Simulation summary

compound  space group  system  functional  result
Pt3Co4Fe3  #156  -  MACE-MPA-0 (machine-learned potential)  lowest optical phonon at the zone centre (negative if imaginary) 28.20 cm⁻¹
VNbCu2O6  #146  -3% [0001] uniaxial strain  r2SCAN  lattice constant a 5.124 Å; lattice constant c 13.73 Å; density 5.856 g/cm³; mean distance to the nearest neighbour 1.890 Å; shortest distance from Cu to its first shell of neighbours 2.032 Å; longest distance from Cu to its first shell of neighbours 2.271 Å